With PBE0-D3(BJ) on r2SCAN+rVV10 geometries, we obtain for the reaction Si-O + HCl → Si-Cl + H-O of one molecule with one Si-O bond in Hf2Si2O5N2 (amorphous) (one typical site, d(Si–O) = 1.7 Å, attacked Si bound to 3 O + 1 N, leaving O to 2 Si + 1 Hf, ∠(attacked–leaving–neighbor) = 121°, 127°) (remark: a learned potential made the glass; the molecule splits at another bond first) a calculated product-state energy gap of the cell at the Gamma point of 4.92 eV.

Calculations on the reaction Ga-O + CH3OH → Ga-OCH3 + H-O of one molecule with one Ga-O bond in InGaZnO4 (amorphous) (at one 1.85 Å bond picked as typical, with the attacked Ga bonded to 4 O, and the leaving O to 1 Ga, 1 Zn and 1 In at angles of 112° and 119° to the bond) with PBE0-D3(BJ) on r2SCAN+rVV10 geometries (remark: a learned potential made the glass; the molecule falls apart with no barrier; the attacked bond doesn't fully break) yield a calculated product-state energy gap of the cell at the Gamma point of 3.42 eV.

Calculations on the reaction Sr-O + HCl → Sr-Cl + H-O of one molecule with one Sr-O bond in SrTiO3 (amorphous) (at one typical 2.59 Å bond of the attacked SrO7 unit, leaving-group O attached to 1 Ti and 3 Sr, its other bonds at 89°, 97° and 110° to this one) with PBE0-D3(BJ) on r2SCAN+rVV10 geometries (remark: a learned potential made the glass; the molecule falls apart with no barrier) yield a calculated product-state energy gap of the cell at the Gamma point of 4.80 eV.